First-principles data

ωB97M-V/SMD//B3LYP-D4 run on wet-etch step in which HF in water breaks the Ge-Si bond of the SiGe cluster model GeH2(SiH3)-SiH3, 1 explicit waters beyond the reactants, c(etchant) = 1 mol/L, direct, no adduct (remark: this method missed its lab check; a lower path may exist; ωB97M-V's barriers for Ge and SiGe are far above those from measured etch rates) finished: gas-phase electronic contribution to ΔG‡ at 25 °C = 234.1 kJ/mol, continuum solvation contribution to the Gibbs energy of activation at 25 °C = -34.0 kJ/mol, ΔZPE‡ at 25 °C = 2.7 kJ/mol, finite-temperature enthalpy correction to the Gibbs free energy barrier (without ZPVE) at 25 °C = -0.3 kJ/mol, entropy correction (-TΔS) to the Gibbs activation energy at 25 °C = 42.6 kJ/mol